Computed values

At the B2GP-PLYP-D3(BJ)//ωB97X-D3(BJ) level, the gas-phase dissociative ionization e⁻ + Ge(OH)(OiPr) → Ge(OH) + OiPr⁺ (rearranged) + 2 e⁻ (remark: not checked against measurements) shows a thermochemical threshold energy at 0 K of 9.73 eV.

At the B2GP-PLYP-D3(BJ)//ωB97X-D3(BJ) level, the gas-phase dissociative ionization e⁻ + VF3 → VF2 + F⁺ + 2 e⁻ (remark: not checked against measurements) shows a thermochemical threshold energy at 0 K of 22.44 eV.

At the ωB97M-V//ωB97X-D3(BJ) level, the gas-phase dissociative ionization e⁻ + Nb(NtBu)(NEt2)3 → Nb(NEt2)3⁺ (rearranged) + NtBu + 2 e⁻ (remark: not checked against measurements) shows a thermochemical threshold energy at 0 K of 10.46 eV.

At the r2SCAN-D4//ωB97X-D3(BJ) level, the gas-phase dissociative electron attachment e⁻ + Zn(OH)(dmap) → Zn(OH) + dmap⁻ (dmap: 1-dimethylamino-2-propoxo) (remark: not checked against measurements) shows a thermochemical threshold energy at 0 K of 2.32 eV.

According to PBE0-D3(BJ)//ωB97X-D3(BJ), the gas-phase dissociative ionization e⁻ + HfF4(OMe2) → HfF4⁺ + Me2O + 2 e⁻ (remark: not checked against measurements) has a thermochemical threshold energy at 0 K of 14.69 eV.

At the B2GP-PLYP-D3(BJ)//ωB97X-D3(BJ) level, the gas-phase dissociative ionization e⁻ + EtCOMe → CH3CO + C2H5⁺ + 2 e⁻ (parent molecule: 2-butanone) (remark: this method's mean absolute error is over its lab check's limit) shows a thermochemical threshold energy at 0 K of 11.50 eV.

At the CCSD(T)//ωB97X-D3(BJ) level, the gas-phase dissociative ionization e⁻ + SbEtCl2 → SbEtCl + Cl⁺ + 2 e⁻ (remark: not checked against measurements) shows a thermochemical threshold energy at 0 K of 16.36 eV.

At the PBE0-D3(BJ)//ωB97X-D3(BJ) level, the gas-phase dissociative ionization e⁻ + AlMe(OiPr) → AlMe + OiPr⁺ (rearranged) + 2 e⁻ (remark: not checked against measurements) shows a thermochemical threshold energy at 0 K of 9.05 eV.